Simulation summary

DFT (LDA) gives HfZr₂AlN (Cmcm, #63) (remark: doubtful: it includes the strain energy of another functional's geometry) a formation energy referenced to the Cmcm phases of Hf₃AlN and Zr₃AlN of 2.224 meV per atom.